Simulation summary

Crystal	Space group	Case	Theory	Remark	Result
Ga₆PAs₅	Pm, No. 6	Si dopant on a Ga site (SiGa) (site 3 of 6), substitution level 1/12	r2SCAN	-	lattice constant a 6.912 angstrom; b-axis length 3.993 angstrom; cell length c 9.725 angstrom; average distance from the dopant site to its 4 nearest neighbors 2.372 angstrom; lattice volume change on a per-atom basis 0.266 %
SrCaSn	F-43m	(110) surface, 8.2 Å film	SCAN	doubtful: it includes the strain energy of another functional's geometry	surface energy 0.64 J/m^2
ordered Zr₁.₅Ti₁.₅Au	Pmm2, No. 25	neutral Au-site vacancy (VAu) (site 1 of 2), cell size N_atoms = 32	PBEsol	-	electronic density of states near the Fermi level (within about 0.4 eV) 1.160 states/eV per atom
TiNb₂Ga₂	P4/mbm, No. 127	(101) surface plane, 12.4 Å slab	PBEsol	-	surface energy 2.45 J/m^2
MnCo4Ga3	R-3m	Al substituting for Ga (14-fold site), 1 in 12	r2SCAN	doubtful: it includes the strain energy of another functional's geometry	substitutional energy -0.59 eV
NaLi₂InF₆	R3, No. 146	neutral Li-site vacancy (VLi) (site 2 of 2), cell size N_atoms = 40	PBEsol	-	net spin magnetic moment per cell 1 Bohr magnetons; largest atomic spin magnetic moment 0.074 Bohr magnetons
Ni₆AuAg₃In₂	P3m1, No. 156	-	PET-OMat-S (machine-learned potential)	-	enthalpy of formation 0.07 eV atom⁻¹
Sc₄Co₂Cu	R3̄m, No. 166	(101̄1) surface plane, 11.2 Å slab	SG4	-	electronic density of states near the Fermi level (within about 0.2 eV) 0.856 states/eV per atom